Simulation summary

Q: What does optB86b-vdW give for a two-dimensional crystal of FeCuO (P4/nmm, no. 129) (1L nanosheet) (remark: not the ground state)?
A: The WF is 4.91 eV.

Q: What does DFT (LDA) give for a neutral V_Si center (site 5 of 5) in Ge2Si9C (Cm, no. 8) (relative to the pure elements, supercell of 36 atoms) (remark: doubtful: it includes the strain energy of another functional's geometry)?
A: The ΔEf is 2.39 eV.

Task: estimate the DFT (r2SCAN) result for DyCuSn (P6_3mc, no. 186).
Answer: calculated electronic band gap 0.00 eV

Task: estimate the r2SCAN+SOC result for Ba4Rh2AuZn (P-6m2, no. 187).
Answer: D(E) averaged from about 0.4 eV below to about 0.4 eV above EF 0.748 states/eV per atom

Q: What does r2SCAN+D3(BJ) give for the (100) surface plane of In2AlNAs2 (I-4m2, no. 119) (slab thickness = 7.9 Å) (remark: doubtful: the gap is so narrow that the bands may be crossed or inverted)?
A: The calculated smallest direct gap is 0.123 eV.

Q: What does HSE06+D3(BJ) give for HfZr3NbS10 (P3m1, no. 156)?
A: The D(E) averaged from about 0.4 eV below to about 0.4 eV above EF is 0.145 states/eV per atom.

Q: What does hybrid DFT (HSE06) give for a neutral V_Au center in Zr3Pt2AuAl3 (P31m, no. 157) (supercell size: 54 atoms)?
A: The D(E) averaged from about 0.4 eV below to about 0.4 eV above EF is 0.438 states/eV per atom.

Task: estimate the DFT (r2SCAN) result for a Zr_Ti center (next to 12 Mo and 2 Ti) in Ti3Mo13 (Amm2, no. 38) (sublattice concentration 1/6).
Answer: D(E) averaged from about 0.4 eV below to about 0.4 eV above EF 0.604 states/eV per atom

Task: estimate the optB88-vdW result for a Ge_Si center in CaAlSi (I4_1md, no. 109) (sublattice concentration 1/10) (remark: doubtful: it includes the strain energy of another functional's geometry).
Answer: substitutional energy -0.17 eV

Task: estimate the DFT (PBEsol) result for a (10-10) film of Zr3CoNi2Al3 (about 12 Å thick (on the ordered crystal's own axes), with Pd for the outermost Ni).
Answer: average nearest-neighbor distance 2.525 Å, out-of-plane distance between the outermost atoms 10.33 Å and dNN between a substituted site and the rest of the film 2.569 Å

Q: What does DFT (PBEsol) give for a neutral V_C center (site 1 of 2) in a sheet of zinc tetracyanidoborate (ZnB2C8N8) (supercell size: 19 atoms) (remark: doubtful: two programs disagree under PBEsol)?
A: The largest local spin magnetic moment μ_spin is 0.659 μB.

Q: What does DFT (PBEsol) give for Zr4N5 (C2/m) (remark: without LO-TO splitting)?
A: The top zone-centre optical mode is 711 cm^-1.

Q: What does r2SCAN+SOC give for the (010) surface plane of Cd2ZnSeTe2 (Cmc2_1, no. 36) (slab thickness = 11.4 Å) (remark: doubtful: it includes the strain energy of another functional's geometry)?
A: The surface energy γ is 0.27 J m⁻².

Task: estimate the DFT (PBEsol) result for Ba4Mg5La (P4/mmm, no. 123).
Answer: softest optical mode frequency at q = 0 (negative if unstable) 35.27 cm^-1

Task: estimate the r2SCAN+D3(BJ)-ATM result for a Nb_Ta center (4-fold site) in Ta3Si (P1, no. 1) (sublattice concentration 1/24).
Answer: D(E) averaged from about 0.4 eV below to about 0.4 eV above EF 0.610 states/eV per atom

Q: What does DFT (r2SCAN) give for an Ag_Cd center in CdZn2Se3 (I-4m2, no. 119) (sublattice concentration 1/5)?
A: The substitutional energy is 1.95 eV.